According to r2SCAN+rVV10, a C atom (in a molecule with no bond to the surface; bonded to H, C and N; 0.6 Å below the adsorbate-free surface's top heavy atom) of intact adsorbed imidazole on amorphous SiO2 surface at a coverage of 4.1 Si-CH3 groups per nm² (coverage 0.69 × 10¹⁴ cm⁻²) (remark: one small patch, and a learned potential made the glass) has a bond length C-H of 1.08 Å, a bond length C-C of 1.37 Å and a bond length C-N of 1.37 Å.

According to DFT-r2SCAN, heavily zirconium-doped ZnO (P63mc, 6.25% of the zinc replaced, 2.6×10²¹ dopant atoms/cm³) (periodically repeated neutral dopants, lattice constants fixed at the undoped r2SCAN values, no SOC) (remark: not checked against measurements) has a shift on doping of the lowest level into which the valence band edge splits of -0.616 eV, a spectral weight of the lowest level into which the valence band edge splits of 9 %, a shift on doping of the second-lowest level into which the valence band edge splits of 0.043 eV and a spectral weight of the second-lowest level into which the valence band edge splits of 67 %.

At the DFT-r2SCAN level, Al replacing In, plus added H, near the interface of an amorphous HfO2 layer on amorphous In3GaZn2O8 (in the amorphous In3GaZn2O8, 6.9 Å away from interface 1) (remark: one site in one model; this method missed its lab check) shows a O-H bond length (charge state +1) of 0.976 Å, a harmonic O-H stretch wavenumber (charge state +1) of 3516 cm-1, an anharmonic O-H stretch wavenumber (charge state +1) of 3270 cm-1, a harmonic O-D stretch wavenumber (charge state +1) of 2560 cm-1 and an anharmonic O-D stretch wavenumber (charge state +1) of 2430 cm-1.

According to ωB97M-V//ωB97X-D3(BJ), the gas-phase ion-pair formation e⁻ + AsOCl2 → AsCl2⁺ + O⁻ + e⁻ (remark: not checked against measurements) has a thermochemical threshold energy at 0 K of 10.33 eV.

At the a collision-limit estimate on CCSD(T)//PBE0-D3(BJ) with Lindemann falloff level, the gas-phase reaction Al(N(CH3)2)2(CH3O) → Al(N(CH3)2)(CH3O) + N(CH3)2 (remark: not checked against measurements) shows a log10 of an upper bound on the rate constant in s⁻¹ (300 °C, in 100 Pa of N2) of -15.1.

At the r2SCAN molecular dynamics level, one impact of a neutral 25 eV Ar atom on chlorinated monoclinic HfO2(-111), with 2.3 terminal Cl and 6.9 bridging Cl per nm² (incident along the normal, aimed at a point 0.1 Å from the highest atom, which is Cl, on a line that passes 0.07 Å from Cl 2.1 Å above the top and 0.70 Å from Hf 0.2 Å below the top, slab at 0 K, depths below the host's highest atom, negative above it) (remark: one trajectory, not a mean) shows a distance from the projectile to its nearest atom (at 1.2 fs) of 3.67 Å, a distance from the projectile to its nearest atom (at 7.1 fs) of 3.02 Å, a distance from the projectile to its nearest atom (at 13.1 fs) of 2.38 Å, a distance from the projectile to its nearest atom (at 19.4 fs) of 1.81 Å, a distance from the projectile to its nearest atom (at 24.4 fs) of 1.63 Å and a distance from the projectile to its nearest atom (at 39.8 fs) of 2.36 Å.

At the rev-vdW-DF2 level, MoCl5* → MoCl4* + Cl* on Mo(110) already carrying 3.6 × 10¹⁴ CH3/cm² (surface cell area 1.12 nm²) (remark: this method missed its lab check on clean surfaces' barriers; a bond is so stretched that an adsorbate may be little more than its pieces; an adsorbed state may be short-lived; it may split as it lands; the saddle has no imaginary mode on a rigid slab; the layer rearranges into a higher form than its reference, and a lower one may exist) shows an activation barrier from the adsorbed reactant of 0.29 eV.

At the DFT-PBEsol level, Hf0.5Zr0.5O2 in the polar orthorhombic Pca2_1 structure with Y replacing 12.5% and Ge replacing 6.25% of the cations, charge-balanced by vacancies on 3.12% of the O sites (stress-free, one Hf13Zr13Y4Ge2O62 SQS, monodomain, 1 = long axis, 3 = polarization direction with fluorite as the nonpolar reference) (remark: not checked against measurements) shows a piezoelectric constant d31 of -0.2 pm/V, a piezoelectric constant d32 of -1.6 pm/V, a piezoelectric constant d15 of 1.3 pm/V and a piezoelectric constant d24 of 13.5 pm/V.

According to DFT-r2SCAN, H interstitial in amorphous Ga-Zn-O (Ga:Zn = 5:1) (charge -1 (hydroxyl), O–Ga bond lengths 1.91 and 1.95 Å, H to next O 1.55 Å) (remark: a learned potential made the glass; this method's wavenumbers just missed their lab check) has a harmonic O-H stretch wavenumber of 2851 cm-1, a O-H bond length of 1.007 Å and a Bader charge of H of 0.63 e.

According to r2SCAN+rVV10, H_1 on Ir(111) has a distance to the nearest Ir atom (at the easiest hop's saddle) of 1.64 Å, a height above the clean surface's outermost atom (at the easiest hop's saddle) of 1.37 Å, a Bader charge (at the easiest hop's saddle) of -0.08 e and a magnitude of its Hirshfeld spin moment (at the easiest hop's saddle) of 0.00 μB.

According to ωB97M-V//ωB97X-D3(BJ), the gas-phase dissociative ionization e⁻ + InF2I → InFI⁺ + F + 2 e⁻ (remark: not checked against measurements) has a thermochemical threshold energy at 0 K of 12.45 eV.

According to B2GP-PLYP-D3(BJ)//ωB97X-D3(BJ), the SeCl⁻ + SiH3⁺ ion-pair channel of gas-phase Se(SiH3)Cl under electron impact (remark: not checked against measurements) has a thermochemical threshold energy at 0 K of 8.62 eV.

According to PBEsol ΔSCF on r2SCAN+rVV10 geometries, a Si atom (in C6H15O3Si; bonded to 3 O, and to O of the surface) of the adsorbed product of the step O-H* + Si(OEt)4 → O-Si(OEt)3* + EtOH on amorphous InGaZnO4 with 6.9 OH per nm² (coverage 0.86 per nm²) (remark: its lab check passed, but had no case like this; one small patch, and a learned potential made the glass; the surface is metastable, as it has a lower form; the product may have lower forms) has a core-level Si 2p3/2 binding energy (from the vacuum level of the adsorbate-free surface, calibrated to one measured line) of 106.63 eV.

At the r2SCAN on HSE06 geometries level, a complex of carbon-site boron and silicon-site boron in 4H-silicon carbide (P63mc) (4H phase, S = 1/2 center at the Si h site and C k site, net charge -1 e, local symmetry close to Cs) shows a net spin on all the B atoms of 0.57 electrons, a net spin on all the C atoms of 0.31 electrons and a net spin on all the Si atoms of 0.11 electrons.

At the optB88-vdW//rev-vdW-DF2 level, CH3CHCH2/Mo3Si(110) (Si-terminated) (remark: the same calculation in rev-vdW-DF2 missed its lab check on binding energies) shows a harmonic free energy of adsorption at 10 Pa (200 °C) of 0.59 eV, a harmonic free energy of adsorption at 10 Pa (300 °C) of 0.86 eV and a harmonic free energy of adsorption at 10 Pa (400 °C) of 1.12 eV.

According to ωB97M(2)//PBE0-D3(BJ), the gas-phase reaction BH2OH → BHOH + H (remark: not checked against measurements) has a reaction enthalpy at 298 K of 436.2 kJ/mol.

According to r2SCAN+rVV10, initially bare anatase TiO2(101), after replacing 7.8 O per nm² by 2 Cl each (1.16 nm² cell) (remark: a rebuilt layer, which a real surface needn't reach) has a mean Bader charge before the modification (surface Ti bonded to 1 Cl of the added atoms) of 2.34 e, a mean Bader charge after the modification (surface Ti bonded to 1 Cl of the added atoms) of 2.31 e, a mean length of the intact back bonds to O before the modification (surface Ti bonded to 1 Cl of the added atoms) of 1.962 Å and a mean length of the intact back bonds to O after the modification (surface Ti bonded to 1 Cl of the added atoms) of 1.939 Å.

At the LAK on r2SCAN geometries level, an O atom (bonded to 2 In and 2 Zn; to 2 In, 1 Ga and 1 Zn without the defect; 2.80 Å from the defect) at an O vacancy holding one H (charge -1; as H on metal; the missing O was bonded to 2 Ga and 1 Zn; nearest metals Zn at 1.7 Å, Ga at 1.8 Å, Ga at 2.6 Å, Zn at 2.9 Å and In at 3.2 Å) in amorphous In-Ga-Zn-O (In:Ga:Zn = 2:1:2) (remark: such values missed their lab check; a learned potential made the glass; it may ionize in a larger cell; metals trap two of the electrons, and in HSE06 such forms are almost never as stable as charge +1; includes a lasting rearrangement of the glass) shows a quadrupole coupling C_Q of ¹⁷O of 1.79 MHz.

According to ωB97M-V//ωB97X-D3(BJ), the gas-phase dissociative electron attachment e⁻ + Sc(MeCp) → Sc + MeCp⁻ (remark: not checked against measurements) has a thermochemical threshold energy at 0 K of 1.71 eV.

According to r2SCAN ΔSCF, an O atom (neighbours Zn at 1.91 Å (which has 3 O), Zn at 2.01 Å (3 O), In at 2.18 Å (5 O), In at 2.26 Å (5 O); 2.08 Å from the defect) at an O vacancy holding one H (charge -1; as H on metal; the missing O was bonded to 1 In and 3 Zn; nearest metals Zn at 1.8 Å, Zn at 2.2 Å, In at 2.3 Å, Zn at 2.5 Å and Zn at 3.1 Å) in amorphous InZnO_x (In/Zn = 1/5) (remark: not checked against measurements; a learned potential made the glass; it may ionize in a larger cell; metals trap two of the electrons, and in HSE06 such forms are almost never as stable as charge +1; without the cell's charged background, about 0.2 eV higher per unit of positive charge) has a core-level O 1s binding-energy shift (relative to its element's mean in the defect-free film) of -0.20 eV.

According to transition-state theory on optB88-vdW//r2SCAN+rVV10, the reaction Hf(OtBu)4 → Hf(OtBu)3* + OtBu* (Hf(OtBu)4 = tetrakis(tert-butoxo)hafnium) at a full inhibitor layer of butylphosphonic acid (bound by BuPO3H2 → PC4H10O3* + ½ H2; 5.4 per nm²) on clean (111) surface of copper (lateral cell area 1.48 nm², under 10 Pa of gas) (remark: not checked against measurements; a structure isn't fully relaxed; a surface atom is drawn up, over an unknown barrier; from a constrained structure, not a true saddle; its electronic state is in doubt; the final products' energy is unknown; with estimated vibrations) has a log10 of the net rate per site in s⁻¹, ignoring competing reactions (150 °C) of -41.7, a log10 of the net rate per site in s⁻¹, ignoring competing reactions (250 °C) of -34.6 and a log10 of the net rate per site in s⁻¹, ignoring competing reactions (350 °C) of -29.7.

According to DFT (LDA), Hf0.5Zr0.5O2 with the tetragonal P42/nmc structure (epitaxially strained to the (001) plane of the polar phase at -3% biaxial strain, in its own lowest-energy orientation, single Hf16Zr16O64 SQS) (remark: the same calculation in r2SCAN+rVV10 missed its lab check) has a mean static permittivity (at fixed strain) of 37.4, a static permittivity normal to the film (at fixed strain, with its fourfold axis along the film's normal) of 18.7, a lowest principal static permittivity (at fixed strain) of 18.7, a middle principal static permittivity (at fixed strain) of 42.1 and a highest principal static permittivity (at fixed strain) of 51.2.

According to HSE06 ΔSCF on r2SCAN geometries, a complex of aluminum-site gallium and a nitrogen vacancy in wurtzite aluminum nitride (P63mc) (charge -1, atom: Al with 3 N at 1.90 to 1.96 Å, 1.8 Å from the defect) (remark: such values missed their lab check, which had only other elements) has a core-level Al 2p binding-energy shift (relative to the perfect crystal) of -0.92 eV.

At the DFT-r2SCAN level, a free-standing 0.59 nm thick (101) film of MoSi2 (I4/mmm) (6 atomic layers, both faces Si-terminated and cut 0.99 Å above the next Mo layer, with 7.4 Cl atoms/nm² adsorbed in an ordered layer on the top face, 300 K, current along [1-1-1]) (remark: not checked against measurements; the adsorbed atoms are so close that they probably repel and overlap) shows a ballistic conductance per width (Fermi level shifted by -0.2 eV) of 2.23 G₀/nm, a ballistic conductance per width (Fermi level shifted by -0.1 eV) of 2.59 G₀/nm, a ballistic conductance per width (Fermi level shifted by +0.1 eV) of 2.70 G₀/nm and a ballistic conductance per width (Fermi level shifted by +0.2 eV) of 2.45 G₀/nm.

At the HISS level, an interstitial O2 molecule in amorphous In-Zn oxide (In:Zn = 2:1) (at a site beside a void where it rests at charge 0 as a triplet O2 molecule, with O bonded to Zn at 2.18 Å, In at 2.62 Å, and O bonded to In at 2.59 Å) (remark: a learned potential made the glass; not checked against measurements, and a related check on crystals missed; one site in one model; includes a lasting rearrangement of the glass) shows an effective correlation energy U of 1.19 eV.

According to r2SCAN+rVV10, bilayer 1T-SnSe2 with antiparallel AbC–CbA stacking order (biaxially strained by -2%, stacking written from the bottom layer up, anion sites capitalized) (remark: not checked against measurements) has an energy relative to AbC AcB stacking of 78.89 meV per unit cell and an interlayer spacing between the facing atomic planes of 3.882 Å.

According to r2SCAN on r2SCAN+rVV10 geometries, Si_Hf at the 180° domain wall on (010) in polar orthorhombic Hf0.5Zr0.5O2 (space group Pca2_1) (with the tetragonal pattern kept and the polar layers in register, cations ordered in planes that alternate along c, at -2% biaxial strain across the polar axis, charge 0, defect at (0, 0, 0) of the non-polar parent's cell, one defect per 53 Å² of wall) (remark: not checked against measurements; the wall slides freely from some places) has a binding energy to the wall (positive if they attract) of 0.845 eV.

At the LAK on r2SCAN geometries level, an O atom (bonded to 2 Ga and 2 Zn; 2.68 Å from the defect) at an O vacancy holding two H (charge +2; as one H on metal and a hydroxyl; the missing O was bonded to 1 In, 1 Ga and 2 Zn; nearest metals Ga at 1.9 Å, Zn at 2.0 Å, Zn at 2.2 Å, In at 3.1 Å and Ga at 3.5 Å) in amorphous In-Ga-Zn-O (In:Ga:Zn = 1:3:6) (remark: such values missed their lab check; a learned potential made the glass) shows a quadrupole coupling C_Q of ¹⁷O of -2.93 MHz.

At the PBEsol ΔSCF on r2SCAN+rVV10 geometries level, a surface Ru atom (bonded to H and 9 Ru; level with the adsorbate-free surface's top heavy atom; one of 6 alike) beside reacted AsH3 (split into As (on Ru) and 3 × H (on Ru)) on bare Ru(0001) (coverage 0.99 per nm²) (remark: its lab check passed, but had no case like this; other products may be lower) shows a core-level Ru 3d5/2 binding energy (from the Fermi level, calibrated to one measured line) of 279.71 eV and a core-level Ru 3d5/2 binding-energy shift (relative to the substrate's own line) of -0.28 eV.

At the CCSD(T)//ωB97X-D3(BJ) level, the gas-phase reaction e + WOCl → WCl + O⁺ + 2e (remark: not checked against measurements; a large triples correction) shows a thermochemical threshold energy at 0 K of 21.12 eV.

At the PBEsol on HSE06 geometries level, P on Si's site in Si2N2O (Cmc21) (charge -2, spin 1/2, about C1 symmetry, nucleus: Si with 1 O at 1.62 Å and 3 N at 1.71 to 1.72 Å, 2.73 Å from the atom with the most spin) (remark: this charge is never the stable one) shows a net spin on the atom (in its Voronoi cell) of 0.011 electrons.

According to r2SCAN-D4//ωB97X-D3(BJ), the gas-phase dissociative ionization e⁻ + WCp(CO) → WCp + CO⁺ + 2 e⁻ (remark: not checked against measurements; a ground state's spin is unsure; a structure keeps a stray imaginary mode) has a thermochemical threshold energy at 0 K of 16.54 eV.